O at the Σ7 (111) twist grain boundary in fcc Cu, 0.86 solutes per nm² of boundary
functional: DFT (r2SCAN)
remark: this method missed its lab check
lowest segregation energy E_seg,min with respect to the most stable solute site in bulk Cu (negative if bound): -0.79 eV